Calculated properties

## ordered ZrW0.5Mo0.5N2 in Cm, monoclinic
rev-vdW-DF2 results
formation energy from the elements: -1.09 eV atom⁻¹